First-principles data

PBEsol + Landauer transport run on Zn substituting for Si at the (112)[1-10] symmetric tilt grain boundary in C11b MoSi2, 2.44 solute atoms per nm² (remark: the same calculation in r2SCAN missed its lab check on pure metals' clean boundaries; may not be converged; sensitive to the cell, as the crystal has few channels) finished: solute-induced increase in specific grain boundary resistance = 28.3 fΩ m², RA = 42.0 fΩ m², mean electron reflection probability = 85.8 %, area-normalized Landauer conductance = 0.02044 ×10¹⁵ S/m²
r2SCAN-D4//ωB97X-D3(BJ) run on gas-phase dissociative ionization e⁻ + W(CO)4(SMe2) → W(CO)4⁺ + Me2S + 2 e⁻ (remark: not checked against measurements) finished: thermodynamic energy threshold E_thr at 0 K = 10.13 eV